Simulation summary

Q: What does PBEsol give for LiBaGaSb<sub>2</sub> (I-4m2)?
A: The enthalpy of formation is -0.66 eV atom⁻¹.